Calculated properties

- half-Heusler TaCoSn, neutral vacancy on the Ta sublattice, in the tantalum-rich limit: r²SCAN formation energy E_f 4.05 eV
- CaCu5(10-11) surface [P6/mmm], terminated by a half-occupied layer of Cu, with Cu and CaCu2 beneath: r²SCAN tensile surface stress τ averaged over in-plane directions 0.8 N/m